DFT results

| crystal | symmetry | system | functional | remark | result |
|---|---|---|---|---|---|
| SiO2 on Si0.75Ge0.25(001) pseudomorphic to Si | - | interstitial H (charge +1; 1.0 Å into the amorphous SiO2 from the interface; nearest its centre are H at 0.0 Å, O at 1.0 Å and O at 1.8 Å) in a stack | PBEsol on HSE06 geometries | atoms' shifts narrowly missed their lab check; one small model of the interface; the alloy is an ordered stand-in | initial-state Si 2p BE with the defect minus that without it, for one atom 3.0 Å from the defect center 0.66 eV; initial-state O 1s BE with the defect minus that without it, for one atom 3.1 Å from the defect center 0.54 eV; initial-state O 1s BE with the defect minus that without it, for one atom 3.8 Å from the defect center 0.34 eV; initial-state O 1s BE with the defect minus that without it, for one atom 3.9 Å from the defect center 0.53 eV; initial-state O 1s BE with the defect minus that without it, for one atom 4.0 Å from the defect center 0.32 eV; defect-induced Si 2p core-level binding energy shift (initial-state approximation, mean of 2 atoms at 4.0 Å from the defect centre) 0.39 eV |
| aqueous [Fe(NH2OH)(OH)(H2O)4]⁺ ion | - | octahedral, quintet, ligand bound by 1 amine N, protonated at O on N; ligand, in any protonation state: hydroxylamine | B3LYP-D4/C-PCM with no outer waters | - | Fe–N_amine bond distance 2.255 Å; Fe–OOH distance 1.986 Å; length of the shortest Fe–OH₂ bond 2.201 Å; longest Fe–O(H2O) bond 2.217 Å |
| Al6Re | Cmcm | (100) top surface, current in that plane and perpendicular to [010], single crystal with fully diffuse surfaces | r²SCAN + a Boltzmann size-effect model | not checked against measurements; its bulk resistivity comes from a calculation that missed its lab check | resistivity of a 5 nm wide square wire at 295 K 82.6 uOhm cm; resistivity of a 10 nm wide square wire at 295 K 62.4 uOhm cm; resistivity of a 20 nm wide square wire at 295 K 51.9 uOhm cm |
| gas-phase dissociative electron attachment e⁻ + InMe2(SMe) → InMe2 + SMe⁻ | - | - | B2GP-PLYP-D3(BJ)//ωB97X-D3(BJ) | not checked against measurements | thermodynamic energy threshold E_thr at 0 K 1.40 eV |